When an In atom (bonded to 5 O at 2.07 to 2.33 Å) (the higher in coupling of 2 such) in a-InGaZnO<sub>4</sub> obtained at a quenching rate of 270 K ps⁻¹ (quenched structure 4, no defects) is calculated with LAK on r2SCAN geometries (remark: such values missed their lab check, which had only other elements; a learned potential made the glass), the ¹¹⁵In nuclear quadrupole coupling constant (C_Q) is 415 MHz.